Relaxed structures from a DFT study of CoCp(CO)2 adsorbed on bare InP(110)

They can include metastable forms and reference structures, such as a clean host or a free molecule. Learned potentials proposed many of the starting structures, and made any amorphous part.

A slab (C7CoH5In30O2P30), relaxed in r2SCAN+rVV10 with the first 24 atoms held:
75
Lattice="12.4857 0 0 0 11.7716 0 0 0 30" pbc="T T F"
P 2.082 1.655 5
P 6.243 1.657 5.001
P 10.404 1.655 5
P 2.081 7.543 5.002
P 6.243 7.545 5.001
P 10.405 7.543 5.002
In 0 0.414 5.651
In 4.163 0.413 5.651
In 8.323 0.413 5.651
In 0 6.3 5.651
In 4.162 6.301 5.651
In 8.323 6.301 5.651
In 2.083 2.927 7.23
In 6.243 2.928 7.231
In 10.403 2.927 7.23
In 2.08 8.813 7.234
In 6.243 8.815 7.232
In 10.406 8.813 7.234
P 0 4.403 7.308
P 4.162 4.407 7.311
P 8.323 4.407 7.311
P 0 10.293 7.313
P 4.161 10.292 7.313
P 8.325 10.292 7.313
In 4.168 0.039 9.375
In 8.325 0.022 9.381
In 12.484 0.032 9.37
P 2.078 1.531 9.404
P 6.251 1.529 9.395
P 10.405 1.525 9.391
In 4.159 5.873 9.399
In 8.32 5.88 9.4
In 12.479 5.859 9.44
P 2.075 7.358 9.358
P 6.235 7.375 9.383
P 10.404 7.367 9.38
P 4.163 10.302 11.425
P 8.322 10.256 11.418
P 12.481 10.256 11.395
P 4.148 4.403 11.498
P 8.332 4.405 11.5
In 2.089 8.811 11.463
In 6.23 8.81 11.522
In 10.411 8.778 11.528
In 2.042 2.946 11.575
In 6.238 2.937 11.564
In 10.429 2.932 11.554
P 12.478 4.464 11.594
In 12.48 0.333 13.069
In 4.147 0.391 13.112
In 8.272 0.353 13.078
In 4.168 6.324 13.132
In 8.332 6.337 13.124
In 0.046 6.243 13.472
P 10.38 1.538 13.717
P 2.138 7.66 13.698
P 2.045 1.595 13.773
P 6.229 1.625 13.78
P 6.25 7.567 13.773
P 10.395 7.594 13.783
H 10.555 4.272 14.7
O 2.987 4.762 15.538
H 12.432 2.621 15.659
C 11.008 4.338 15.676
C 1.887 4.992 15.774
C 11.978 3.438 16.199
Co 0.261 5.344 16.239
C 0.496 7.041 16.537
H 10.085 6.151 16.584
C 10.737 5.297 16.684
O 0.596 8.137 16.843
C 12.251 3.801 17.561
C 11.492 4.945 17.86
H 0.469 3.308 18.213
H 11.498 5.495 18.788

A slab (C7CoH5In30O2P30), relaxed in r2SCAN+rVV10 with the first 24 atoms held:
75
Lattice="12.4857 0 0 0 11.7716 0 0 0 30" pbc="T T F"
P 2.082 1.655 5
P 6.243 1.657 5.001
P 10.404 1.655 5
P 2.081 7.543 5.002
P 6.243 7.545 5.001
P 10.405 7.543 5.002
In 0 0.414 5.651
In 4.163 0.413 5.651
In 8.323 0.413 5.651
In 0 6.3 5.651
In 4.162 6.301 5.651
In 8.323 6.301 5.651
In 2.083 2.927 7.23
In 6.243 2.928 7.231
In 10.403 2.927 7.23
In 2.08 8.813 7.234
In 6.243 8.815 7.232
In 10.406 8.813 7.234
P 0 4.403 7.308
P 4.162 4.407 7.311
P 8.323 4.407 7.311
P 0 10.293 7.313
P 4.161 10.292 7.313
P 8.325 10.292 7.313
P 2.087 1.489 9.383
P 6.246 1.474 9.356
P 10.404 1.484 9.38
In 4.154 5.924 9.374
In 8.324 5.916 9.369
In 12.482 5.903 9.379
P 2.07 7.412 9.396
P 6.245 7.415 9.404
P 10.403 7.409 9.393
In 8.329 11.748 9.443
In 0.001 11.767 9.4
In 4.163 11.76 9.4
P 4.156 4.415 11.423
P 8.326 4.369 11.395
P 12.483 4.368 11.418
In 2.089 2.923 11.521
In 6.231 2.926 11.46
In 10.395 2.888 11.534
P 4.172 10.289 11.498
P 12.474 10.291 11.501
In 2.082 8.822 11.564
In 6.278 8.832 11.574
In 10.377 8.818 11.556
P 8.328 10.35 11.597
In 4.149 0.439 13.131
In 12.472 0.449 13.128
In 0.048 6.238 13.078
In 8.326 6.218 13.069
In 4.17 6.274 13.111
In 8.268 0.357 13.476
P 6.178 1.777 13.695
P 10.426 7.422 13.719
P 2.068 1.682 13.773
P 10.408 1.702 13.79
P 2.09 7.51 13.78
P 6.273 7.477 13.771
H 10.217 10.145 14.71
O 5.295 10.659 15.517
H 8.311 8.5 15.627
C 9.753 10.201 15.681
C 6.395 10.881 15.763
C 8.77 9.304 16.182
Co 8.021 11.216 16.242
C 7.801 1.142 16.547
H 10.686 0.22 16.624
C 10.023 11.143 16.706
O 7.707 2.239 16.853
C 8.488 9.65 17.547
C 9.256 10.781 17.87
H 7.775 9.154 18.186
H 9.248 11.319 18.805

A slab (C7CoH5In30O2P30), relaxed in r2SCAN+rVV10 with the first 24 atoms held:
75
Lattice="12.4857 0 0 0 11.7716 0 0 0 30" pbc="T T F"
P 2.082 1.655 5
P 6.243 1.657 5.001
P 10.404 1.655 5
P 2.081 7.543 5.002
P 6.243 7.545 5.001
P 10.405 7.543 5.002
In 0 0.414 5.651
In 4.163 0.413 5.651
In 8.323 0.413 5.651
In 0 6.3 5.651
In 4.162 6.301 5.651
In 8.323 6.301 5.651
In 2.083 2.927 7.23
In 6.243 2.928 7.231
In 10.403 2.927 7.23
In 2.08 8.813 7.234
In 6.243 8.815 7.232
In 10.406 8.813 7.234
P 0 4.403 7.308
P 4.162 4.407 7.311
P 8.323 4.407 7.311
P 0 10.293 7.313
P 4.161 10.292 7.313
P 8.325 10.292 7.313
In 8.319 0.002 9.394
In 12.48 0.008 9.39
P 2.082 1.492 9.384
P 6.235 1.492 9.37
P 10.397 1.501 9.387
In 0.005 5.891 9.387
In 4.155 5.906 9.381
In 8.332 5.91 9.379
P 2.079 7.403 9.389
P 6.242 7.399 9.392
P 10.414 7.401 9.393
In 4.158 11.76 9.43
P 0.009 4.372 11.446
P 4.148 4.405 11.446
P 8.326 4.405 11.437
In 2.1 2.889 11.546
In 6.233 2.94 11.487
In 10.402 2.922 11.538
In 2.088 8.825 11.545
P 4.165 10.316 11.55
P 8.31 10.297 11.48
P 12.481 10.289 11.471
In 6.225 8.815 11.552
In 10.392 8.821 11.552
In 0.003 0.41 13.127
In 8.329 0.427 13.136
In 4.13 6.29 13.108
In 8.31 6.283 13.101
In 12.449 6.273 13.08
In 4.223 0.298 13.413
P 6.28 1.747 13.711
P 2.033 7.51 13.745
P 2.087 1.635 13.777
P 10.417 1.662 13.781
P 6.226 7.505 13.766
P 10.387 7.522 13.772
O 7.405 10.597 15.306
C 6.337 10.793 15.689
H 4.132 2.061 15.846
O 3.873 8.388 16.239
C 4.223 9.476 16.198
Co 4.809 11.09 16.416
H 2.177 0.398 16.61
C 4.194 1.322 16.628
C 3.165 0.451 17.038
H 6.31 1.508 17.308
C 5.348 1.031 17.419
C 3.672 11.418 18.119
C 5.011 0.022 18.371
H 3.125 10.639 18.628
H 5.671 11.361 19.106
